At the ωB97M-V/C-PCM//B3LYP-D4 level, the aqueous cleavage of the Si-O bond of Si((CH2)3NH2)(OH)2-OSiH3 (a cluster model of a low-k film or a silane's monolayer) by water (associative mechanism, in pure water, 3 extra water molecules treated explicitly) (remark: this method missed its lab check) shows a reactant-complex free energy at 25 °C, referenced to the free reactants of 12.5 kJ/mol, a Gibbs free energy of the first transition state (Si-O bond formation) relative to the separated reactants at 25 °C of 63.3 kJ/mol, a free-energy difference at 25 °C (first intermediate, an adduct, minus separated reactants) of 61.9 kJ/mol, a relative Gibbs energy of the adduct INT2 (25 °C, separated reactants as zero) of 52.7 kJ/mol, a ΔG‡ for Si-O bond cleavage via TS3 measured from the separated reactants at 25 °C of 63.0 kJ/mol and a relative free energy of the product complex (PC) at 25 °C, with the sum of the isolated reactants set to zero of 19.2 kJ/mol.
At the r²SCAN+rVV10//rev-vdW-DF2 level, orthorhombic tungsten(VI) fluoride (remark: has imaginary modes; on a k-mesh that can miss the band edges) shows a theoretical electronic band gap of 5.49 eV.
According to LAK + Boltzmann transport with a constant relaxation time, PtTl2 (I4/mcm) (DFT-r2SCAN optimised crystal structure) (remark: the same calculation in r2SCAN missed its lab check on Hall coefficients for a constant mean free path; a component's sign depends on the scattering that is assumed) has an ordinary Hall coefficient for B ∥ a and ωcτ ≪ 1 at 295 K (RH < 0 for electrons) of 0.687 ×10⁻¹⁰ m³/C, a weak-field ordinary Hall constant at 295 K for a c-axis field (positive if hole-like) of -3.09 ×10⁻¹⁰ m³/C and a directional mean of the ordinary Hall coefficient for ωcτ ≪ 1 at 295 K (RH < 0 for electrons) of -0.573 ×10⁻¹⁰ m³/C.
According to PBEsol, BaMg2Si2 (I4/mmm) (DFT-r2SCAN optimised crystal structure) has an average Fermi velocity of 5.18 ×10⁵ m/s.
According to PBEsol, polar Pca2₁ HfO2 with cation-site La and anion-site F fractions of 12.5% and 6.25% respectively (unstressed, one Hf28La4O60F4 SQS, uniform polarization inversion, polar → tetragonal → reversed polar) (remark: not checked against measurements; the tetragonal structure is distorted) has a polarization reversal barrier of 66.2 meV per formula unit, an energy of the switched state relative to the initial state, with the dopant sites unchanged of 39.5 meV per formula unit and a half the switched polarization along c of 43.6 μC cm⁻².
According to RPBE//rev-vdW-DF2, CH2CNHCH* → CH2CNHC* + H* on Ru(0001) (remark: not checked against measurements) has a reaction energy for separately adsorbed reactants and products of -0.18 eV.
At the r²SCAN+rVV10 level, Al0.75Sc0.25N in the flat-layer P6_3/mmc-type hexagonal structure (planarity imposed), 16.7% of cation sites occupied by La (cell and ions relaxed to zero stress, single Al28Sc12La8N48 SQS cell) (remark: not checked against measurements) shows an a-axis lattice parameter of 3.560 angstrom and a c-axis lattice constant of 4.531 angstrom.
According to rev-vdW-DF2, Co/Si-terminated CoSi2(110) with one Si atom 3.8 Å below the surface replaced by Cl (remark: this method missed its lab check on pure metals) has a substitution energy of Cl for Si (Cl referenced to gas-phase HCl minus ½ H2, Si to solid Si) of 3.02 eV.
According to ωB97X-D3(BJ), the gas-phase protolysis WO2Cl2 + N2H4 → WO2(NH2NH)Cl + HCl has an entropy change from separated reactants to the transition state on the singlet potential energy surface at 298 K and 1 bar of -171.8 J/(mol K) and a ZPE contribution to ΔH‡ relative to the separated reactants on the singlet surface of -8.1 kJ/mol.
According to ωB97X-D3(BJ), gaseous RhBr(CO)3⁺ (doublet, cation of: bromotricarbonylrhodium) has a net Hirshfeld charge on the Rh atom of 0.45 e, a net Hirshfeld charge on the Br atom of -0.02 e, a charge per CO ligand (Hirshfeld) of 0.19 e, a net Hirshfeld spin population at the Rh site of 0.76, a net Hirshfeld spin population at the Br site of 0.22 and a Hirshfeld-integrated spin density on each CO fragment of 0.02.
At the scalar-relativistic ωB97M-V level, a system of two uncharged W atoms in free space (most stable electronic state found within the spin-unrestricted approach) (remark: unlike r2SCAN's) shows a number of spin-up minus spin-down electrons with the atoms 0.6 Å apart of 0.00 and a number of spin-up minus spin-down electrons with the atoms 0.7 Å apart of 0.00.
According to r²SCAN-D4//ωB97X-D3(BJ), gaseous GaH3(OMe2) (name: (dimethyl ether)trihydridogallium) (remark: not checked against measurements; the ion is at best metastable; a dipole-bound anion wouldn't show in this basis) has an EA (adiabatic, anion made up of loosely associated fragments) of -0.02 eV.
According to r2SCAN, N on O's site in amorphous In-Ga-Zn oxide (In:Ga:Zn = 4:1:1) (at an O site originally bonded to In at 2.05 Å, In at 2.18 Å, In at 2.26 Å, In at 2.46 Å) (remark: a learned potential made the glass; not checked against measurements, and a related check on crystals missed; the RPA puts such levels lower in energy; one site in one model) has a (1+/1−) CTL below the CBM of 0.15 eV.
According to r²SCAN+rVV10//rev-vdW-DF2, the Al(CH3)ClI* → AlClI* + CH3* step on the Al-terminated (110) facet of γ-TiAl (remark: this method puts whole depositions too far uphill; the slab's lower magnetic state isn't used) has a reaction energy for separately adsorbed reactants and products of 0.29 eV.
At the ωB97M-V//ωB97X-D3(BJ) level, the gas-phase EI fragmentation As(CF3)2 + e⁻ → [As(CF3)]⁺ (rearrangement ion) + CF3 + 2e⁻ (remark: not checked against measurements) shows a 0 K thermochemical limit for the reaction of 11.09 eV.
According to r²SCAN ΔSCF on r²SCAN+rVV10 geometries, a surface O atom (bonded to H and 2 Al, and to Hf of the adsorbate; donating 2 H bonds to O; level with the adsorbate-free surface's top heavy atom; O-Al 1.91 to 2.02 Å, O-adsorbate Hf 2.18 Å) beside the adsorbed product of the step O-H* + HfI4 → O-HfI3* + HI on hydroxylated α-Al2O3 (0001) facet with bridge-bonded OH at a surface concentration of 15.3/nm² (coverage = 0.73/nm2) (remark: its lab check passed, but had no case like this; the product may have lower forms) has an O 1s binding energy (referenced to the vacuum level of the adsorbate-free surface, calibrated to one measured line) of 536.27 eV, an O 1s relative binding energy (substrate line set to zero) of 2.03 eV, an O 1s initial-state shift vs. the substrate line of 1.82 eV and a final-state contribution to the O 1s core-level shift relative to the substrate peak of 0.21 eV.